DFT results

A mercury dopant on a hafnium site in m-HfO2 (charge -3, spin 1/2, about C1 symmetry, nucleus: Hg with 6 O at 2.28 to 2.59 Å, part of the defect and with the most spin) was studied in HSE06 (remark: this charge is never the stable one; the isotropic part lacks core polarization), where its principal ¹⁹⁹Hg hyperfine coupling smallest in magnitude equals 31815 MHz, its ¹⁹⁹Hg principal hyperfine constant A_2 (middle in magnitude) equals 31821 MHz and its largest principal ¹⁹⁹Hg hyperfine interaction constant by absolute value equals 31858 MHz.